At the HSE06 level, Sr$_{2}$ZnRuO$_{5}$ (strontium zinc ruthenium oxide) [Cmc2$_{1}$] shows a theoretical band gap of 2.52 eV.

At the r2SCAN level, intermetallic Ti$_{6}$FeZn [I4/mmm] shows a ⟨V$_{Bader}$⟩(Ti) of 14.9 Å³, a ⟨V$_{Bader}$⟩(Fe) of 19.3 Å³ and a ⟨V$_{Bader}$⟩(Zn) of 18.2 Å³.

According to HSE06, MnRhIrO6 [P-31c] has a largest magnitude of the magnetisation integrated over one Mn-centred atomic sphere of 3.72 μB, a largest magnitude of the magnetisation integrated over one Ir-centred atomic sphere of 0.93 μB, a largest magnitude of the magnetisation integrated over one Rh-centred atomic sphere of 0.34 μB and a largest magnitude of the magnetisation integrated over one O-centred atomic sphere of 0.24 μB.

At the r2SCAN level, Sr3Al3TaSi2O14 [P321] shows a B/G ratio of 1.90, a longitudinal speed of sound of 6.37 km s⁻¹, a shear wave velocity of 3.55 km s⁻¹, an average speed of sound of 3.95 km s⁻¹, a θ$_{Debye}$ of 503 K and a κ$_{L}$,min of 1.4 W/(m·K).